ordered Cd0.5Zn0.5S [Cm, no. 8] by GGA-PBEsol => cell length a 6.818 Å, lattice constant b 3.939 Å, c-axis lattice parameter 13.07 Å, crystal density 4.578 g/cm3, average nearest-neighbor distance ⟨d_NN⟩ 2.390 Å, mean S–neighbor distance (4 nearest neighbors) 2.428 Å
ordered Cs0.5Li0.5CuBr2 [I222, no. 23] by GGA-PBEsol (remark: without LO-TO splitting) => highest Γ-point phonon frequency 312 cm-1
wattersite (CrHg5O6), substitutional Ga on the Hg site (site 1 of 3), substituted fraction x = 1/10 by GGA-PBEsol => calculated max. energy gap near E_F 0.989 eV, calculated HOMO-LUMO gap 0.000 eV
Tl2CrFeF6 [I4/mmm] by optB88-vdW => largest on-site spin moment 3.662 μ_B